MgZnSe2 [P1], Al replacing Zn (AlZn) (site 2 of 3), 1-in-6 replacement / DFT (r2SCAN) / unit-cell edge length a: 4.216 Å / length of lattice vector b: 6.647 Å / length of lattice vector c: 10.82 Å / doped-site bond distance d_avg, averaged over the 4 nearest neighbours: 2.453 Å / ΔV_atom/V_atom: 1.173 %
IrCoPbO6 [P-31m] / PBEsol+DMFT / largest long-lived d-shell local moment in the paramagnetic state: 0.055 Bohr magnetons / maximum instantaneous local moment of a d shell: 1.161 Bohr magnetons
HPN2 [P212121], neutral N vacancy (2-fold site), 32-atom cell / mBEEF / M_tot per cell: 1 Bohr magnetons / largest atomic spin magnetic moment: 0.225 Bohr magnetons
IrNi [R-3m], Pt replacing Ni (PtNi), 1-in-16 replacement / r2SCAN+rVV10 / electronic density of states near the Fermi level (within about 0.4 eV): 1.337 states/eV per atom
CaCu3Ge4O12 [Im-3] / MACE-MPA-0 (machine-learned potential) / aggregate compressional wave velocity V_P: 7.383 km/s / polycrystalline shear wave velocity: 4.201 km/s / Debye temperature from elastic constants: 647.8 K
Sc5Ir3 [P-1], neutral Ir vacancy (9-fold site), 32-atom cell / DFT (r2SCAN) / electronic density of states near the Fermi level (within about 0.4 eV): 0.756 states/eV per atom
TiMo3Si2C6 [P3m1], Zr substituting for Ti, 1 in 4 / DFT (r2SCAN) / unit-cell edge length a: 3.171 Å / length of lattice vector c: 16.67 Å / doped-site bond distance d_avg, averaged over the 4 nearest neighbours: 2.141 Å / ΔV_atom/V_atom: 0.870 %
K4GaBr5 [I4], neutral Br-site vacancy (VBr) (6-fold site), relative to the pure elements, supercell of 30 atoms / DFT (r2SCAN) / E_f: 4.03 eV
Ta2MoFe [Fm-3m], (110)-oriented surface, 4.4 Å thin film / DFT (r2SCAN) / average nearest-neighbor distance: 2.490 Å / geometric slab thickness excluding atomic radii: 2.236 Å / shortest interatomic distance: 2.450 Å
BeCdHgS3 [P3m1], (11-20)-oriented surface, 5.8 Å thin film / MACE-MPA-0 (machine-learned potential) / surface energy γ: 0.18 J/m²
Sc4Ru3Si [P4/mmm] / DFT (PBEsol) / average volume per atom: 16.2 Å3/atom
MoAs2 [Cmc21], (010) surface, 11.7 Å film / DFT (r2SCAN) / calculated E_g: 0.00 eV; vs experimental value: bulk MoAs2 (C2/m): band gap = 0 eV (a metal, no gap)